DFT results

When the AgPdSc2(100) surface (space group P4/mmm, No. 123) (terminated by 2 Sc, with PdAg beneath and, on the other side, PdAg-terminated, with 2 Sc beneath) is calculated with DFT (r2SCAN), the mean E_surf is 1.49 J m-2 and the mean surface stress (f_xx + f_yy)/2 (tension positive) is 0.9 N/m.
When the Se9Ti2(01-1) surface (space group P-1, No. 2) (terminated by 3 Se, with Se beneath) is calculated with r2SCAN+rVV10, the calculated surface bandgap E_g is 0.77 eV.
When a substitutionally disordered alloy of Ca4Ir0.5Pt0.5O6 (space group R-3c, No. 167) is calculated with hybrid DFT (HSE06), the calculated band gap is 1.49 eV.
We ran DFT (r2SCAN) on a dilute Hf solute in FeB-type TiSi (space group Pnma) (remark: it replaces Ti) and found that its dissolution energy at saturation is 0.20 eV and its change in volume on solute incorporation is 4.9 Å³ per solute atom.
When a substitutionally disordered alloy of (YxDy1−x)2O3 (x = 0.25) (space group Ia-3, No. 206) is calculated with DFT (r2SCAN), the mixing energy per atom (ΔE_mix) is 0.1 meV per atom, the enthalpic interaction parameter is 0.001 eV per shared site, the ρ_calc is 7.50 g/cm^3 and the V/V_Vegard − 1 is 0.0 %.
We ran r2SCAN with HSE06 band edges on Cl on O's site in La6WO12 (space group R-3) (site 18f at 0.04 0.86 0.89) and found that its zero-phonon line for hole capture in charge state 0 is 3.67 eV, its Franck-Condon shift d_FC for capture of a hole by a center of charge 0 is 0.97 eV, its average phonon energy for hole capture in charge state 0 is 71 meV, its S (Huang–Rhys, lower bound) for h⁺ capture at q = 0 is 13.6, its crossing-point barrier for nonradiative multiphonon hole capture by the center in charge state 0 is 1.87 eV and its emission peak energy for radiative hole capture in charge state 0 is 2.70 eV.
We ran DFT (r2SCAN) on the ordered TiGe0.5Si0.5(001) surface (space group Amm2, No. 38) (Ti-terminated, with Si beneath) and found that its work function φ is 3.58 eV.
When C2HfNb (space group R-3m, No. 166) is calculated with DFT (r2SCAN), the total DOS at the Fermi energy calculated with SOC is 0.31 per eV per atom and the cohesive energy with SOC is 7.78 eV per atom.
We ran r2SCAN+rVV10 on a dilute In solute in hexagonal Sb2Te (space group P-3m1) (remark: it replaces Sb) and found that its dissolution energy at saturation is 0.09 eV and its change in volume on solute incorporation is -6.5 Å³ per solute atom.
When the AlIr3Y2(10-11) surface (space group R-3m, No. 166) (terminated by half a layer of Ir, with Y beneath) is calculated with DFT (r2SCAN), the direction-averaged surface stress (tensile positive) is 2.7 N/m.
When a substitutionally disordered alloy of ScxTi1−xTe (x = 0.25) (space group P6_3/mmc, No. 194) is calculated with r2SCAN+rVV10, the E_f is -0.94 eV per atom.
When carbon at the arsenic position in As2Be (space group C2/c, No. 15) (site 8f at 0.17 0.06 0.93) is calculated with hybrid DFT (HSE06), the (-1/0) acceptor level above the valence band is 0.03 eV and the (-1/0) acceptor level below the conduction band is 0.98 eV.
We ran r2SCAN+rVV10 with HSE06 band edges on a missing oxygen atom in beta-thallium(I) tellurite (site 4e at 0.41 0.7 0.3) (remark: further charges may be stable) and found that its (0/+2) transition level above the valence band is 1.48 eV and its (0/+2) transition level below the conduction band is 1.61 eV.
When a neutral missing boron atom in B6Ba2CoO12 (space group R-3, No. 148) (B-rich) is calculated with r2SCAN+U, the change in net magnetic moment is 1 μB.
When K vacancy in K2Si2O5 (space group Cc) (site 4a at 0.16 0.22 0.6) is calculated with r2SCAN with HSE06 band edges (remark: further charges may be stable), the ZPL position for electron capture by a center of charge 0 is 4.16 eV, the reorganization energy for electron capture by the q = 0 defect is 1.40 eV, the average phonon energy for electron capture in charge state 0 is 84 meV, the classical barrier height E_b for radiationless electron capture at defect charge 0 is 1.37 eV, the peak emission energy E_em for electron capture at charge 0 (if radiative) is 2.76 eV and the PL FWHM (300 K, electron capture, initial charge 0) is 0.84 eV.
When TaMoS4 (space group Cm) is calculated with r2SCAN+rVV10, the modulus of the Mo atomic spin moment with SO coupling is 0.26 μB.
We ran DFT (r2SCAN) on a (110)-oriented surface of indium digermanate (In2Ge2O7) (space group Fd-3m, No. 227) (terminated by half a layer of O, with half a layer of InGe, half a layer of O and InGeO3 beneath, from the bulk band edges) and found that its EA is 5.08 eV.
When aluminum at the tin position in wurtzite-stannite Ag2HgSe4Sn (in the growth that favours it most) is calculated with r2SCAN+rVV10 with HSE06 band edges (remark: further charges may be stable), the defect formation enthalpy with the Fermi energy at midgap is 0.42 eV.
When S on N's site next to interstitial N in wurtzite AlN (space group P63mc) is calculated with PBE0 (remark: S_N–N_i(+4) has rearranged away from the named sites; S_N–N_i(+4) may not be converged; the host may rearrange around S_N–N_i(+2)), the (+2/+4) transition level above the valence band is 1.04 eV.
We ran DFT (r2SCAN) on the (110) surface of CsLiCdP2O7 (space group Pmc21) (ending in 2 Cs over O, from the bulk band edges) and found that its ionisation energy is 6.19 eV.
We ran hybrid DFT (HSE06) on interstitial copper diffusion in zinc(II) selenide (ZnSe) (q = +1) and found that its 3D migration barrier is 0.29 eV.
When a missing cadmium atom in ordered Mg0.25Cd0.75Te (space group P-43m, No. 215) is calculated with r2SCAN+rVV10 with HSE06 band edges (remark: further charges may be stable), the (-2/-1) double acceptor level above the valence band is 0.90 eV and the (-2/-1) double acceptor level below the conduction band is 1.10 eV.
When fluorine at the tellurium position in ordered Mg0.5Hg0.5Te (space group I-42d, No. 122) (in the growth that favours it most) is calculated with r2SCAN+rVV10 with HSE06 band edges, the defect formation enthalpy with the Fermi energy at midgap is 1.30 eV.
We ran r2SCAN+rVV10 on the Ga2Mg2S5(0001) surface (space group P-3m1, No. 164) (S-terminated, with Ga beneath) and found that its E_cleav is 16.3 meV Å⁻² and its direction-averaged surface stress (tensile positive) is 0.1 N/m.
When the (101) surface of V3Cr2Ga (space group P4/mmm) (ending in VCr over VGa) is calculated with DFT (r2SCAN), the displacement of surface vanadium atoms away from the middle of the slab is 0.02 Å and the displacement of surface chromium atoms away from the middle of the slab is -0.08 Å.
We ran DFT (r2SCAN) on a neutral missing palladium atom in half-Heusler BiPdSc (Pd-rich) and found that its ΔE_f without atomic relaxation is 1.74 eV and its change in net magnetic moment is 0.0 μB.
When W on Nb's site in Ca2LaNbO6 (space group Pc) is calculated with r2SCAN with HSE06 band edges, the number of unpaired electrons per defect of charge +1 is 0.00, the number of unpaired electrons per defect of charge 0 is 1 and the number of unpaired electrons per defect of charge -1 is 2.
We ran DFT (r2SCAN) on Ba in dilute solid solution in Ru5Si2TaZr2 (space group P4/mbm, No. 127) (remark: it replaces Zr) and found that its dissolution energy at saturation is 2.83 eV and its change in volume on solute incorporation is 12.0 Å³ per solute atom.
When the AuIrS3Sn(011) surface (space group Cmcm, No. 63) (S-terminated, with S and SnS beneath) is calculated with DFT (r2SCAN), the work function φ is 5.34 eV.
We ran r2SCAN+rVV10 with HSE06 band edges on interstitial hydrogen in Ac2Cs2Se6Zr (space group C2/m, No. 12) and found that its (-1/+1) transition level above the valence band is 1.66 eV and its (-1/+1) transition level below the conduction band is 1.02 eV.
We ran DFT (r2SCAN) on the (100) surface of NaAu2 (space group Fd-3m) (ending in half a plane of Au over Na) and found that its surface formation energy is 0.76 J m-2.
We ran hybrid DFT (HSE06) on a missing oxygen atom in As8HfO18 (space group C2/c, No. 15) (site 8f at 0.05 0.46 0.15) (remark: From another starting structure this defect rearranged the whole cell, so a lower form exists, its energies are upper limits, and its levels may be wrong) and found that its (0/+2) transition level above the valence band is 1.30 eV and its (0/+2) transition level below the conduction band is 3.85 eV.